Computed values

DFT (PBEsol) predicts that V2SiO5 (I41/amd) has a net magnetic moment μ of 0.43 Bohr magnetons per atom.

HSE06 hybrid DFT predicts that manganese aluminum (No. 221) (+2% biaxial strain in the (111) plane) has a computed band-gap energy of 0.00 eV.

vdW-DF3-opt1 predicts that KHI2 (No. 140) has a bulk modulus of 14 GPa.

r2SCAN meta-GGA predicts that V3MoN4 (No. 187) has a resistivity ρ at 300 K of 10.7 μΩ·cm.